[PBEsol ΔSCF on HSE06 geometries] SiO2 on the basal planes of 4H-SiC, O atom (bonded to 2 Si at 1.60 to 1.70 Å with an angle of 155°; 3.1 Å from the defect's centre; 1.0 Å into the amorphous SiO2 from the interface at the Si face (0001) of 4H-SiC) at an O vacancy with added F (charge -1; 0.8 Å into the amorphous SiO2 from the interface at the Si face (0001) of 4H-SiC) in a stack (remark: atoms' shifts narrowly missed their lab check; one small model of the interface; the passivant doesn't stay bonded at the defect): change in the same atom's O 1s binding energy on introducing the defect = -1.11 eV, initial-state part of the defect-induced O 1s BE shift (same atom, with vs. without the defect) = -1.14 eV, final-state contribution to the O 1s core-level shift relative to the same atom without the defect = 0.03 eV
[HSE06 ΔSCF on r²SCAN+rVV10 geometries] hydroxyl-covered hexagonal La2O3(0001) bearing 10.0 OH groups per square nanometer, surface O atom (bonded to H and 3 La, and to Zr of the adsorbate; donating an H bond to N; 0.1 Å below the adsorbate-free surface's top heavy atom) beside the adsorbed product of the step O-H* + Zr(NMe2)4 → O-Zr(NMe2)3* + HNMe2, at a coverage of 0.83/nm² (remark: its lab check passed, but had no case like this; one of several forms of this termination; the surface is metastable, as it has a lower form; the substrate's O line converged slowly; the product may have lower forms; a little less sure, as it converged slowly): ΔEB(O 1s) relative to the substrate line = 2.10 eV
[r²SCAN ΔSCF on HSE06+D3(BJ) geometries] amorphous HfO2/monolayer WS2 stack, O atom (bonded to 3 Hf at 2.04 to 2.23 Å; 4.4 Å from the defect's centre; 6.6 Å into the amorphous HfO2 from the interface) at an O vacancy (charge +2; 5.2 Å into the amorphous HfO2 from the interface) in a stack (remark: atoms' shifts narrowly missed their lab check; one small model of the interface; includes a wider rearrangement of the stack): O 1s chemical shift from the average binding energy in the bulk-like region of the amorphous HfO2 in the absence of the defect = 0.32 eV
[r²SCAN ΔSCF on r²SCAN+rVV10 geometries] bare C54-TiSi2(001), O atom (bonded to Si and Ti of the surface) of reacted SOCl2 (split into S (on Si and Ti), O (on Si and Ti) and 2 × Cl (on Ti)), coverage 0.64 per nm² (remark: not checked against measurements; the thin slab distorts; the surface is metastable, as it has a lower form; other products may be lower): O 1s binding energy shift relative to O bonded to S in gas-phase SOCl2 (work function of the adsorbate-free surface added) = -5.61 eV, O 1s BE shift, initial-state part (adsorbate-free surface WF added, reference: O bonded to S in gas-phase SOCl2) = -2.37 eV, electronic relaxation part of the work-function-corrected oxygen 1s XPS shift vs. O attached to S in SOCl2 vapour (Φ of the adsorbate-free surface added) = -3.24 eV
[LAK ΔSCF on r²SCAN geometries] amorphous In-Ga oxide (In:Ga = 1:2), O atom (neighbours Ga at 1.80 Å (which has 4 O), Ga at 1.98 Å (5 O), In at 2.29 Å (6 O); 2.59 Å from the defect) at an O vacancy holding one H (charge +1; as H on metal; the missing O was bonded to 1 In and 3 Ga; nearest metals Ga at 1.9 Å, Ga at 1.9 Å, Ga at 2.4 Å, In at 2.7 Å and Ga at 3.2 Å) (remark: not checked against measurements; a learned potential made the glass; without the cell's charged background, about 0.2 eV higher per unit of positive charge): O 1s binding energy relative to the average for oxygen in the defect-free film = 0.13 eV
[PBEsol ΔSCF on r²SCAN geometries] alpha-Al2O3 [R-3c], interstitial Ag, charge +1, atom: O with 4 Al at 1.89 to 2.12 Å and 1 Ag at 2.18 Å, 2.2 Å from the defect (remark: such values missed their lab check; metastable, as the same atoms form a lower defect): O 1s core-level shift relative to the perfect crystal = 0.15 eV
[HSE06 ΔSCF on r²SCAN geometries] amorphous In-Ga-O with In:Ga = 1:5, O atom (neighbours Ga at 1.84 Å (which has 4 O), Ga at 1.84 Å (4 O), In at 2.26 Å (6 O)), pristine structure from quench run 3 (remark: not checked against measurements; a learned potential made the glass): O 1s binding energy relative to the average for oxygen in the defect-free film = -0.08 eV
[HSE06 ΔSCF on r²SCAN geometries] monoclinic HfO2 [P21/c], Mg on Hf's site next to Ti on Hf's site, charge -2, atom: O with 1 Ti at 1.80 Å, 1 Mg at 2.09 Å and 1 Hf at 2.14 Å, 1.8 Å from the defect (remark: such values missed their lab check): O 1s BE shift referenced to the same crystallographic site in the pristine host = -0.51 eV, ΔEB(O 1s) relative to the perfect-crystal O site average = -0.77 eV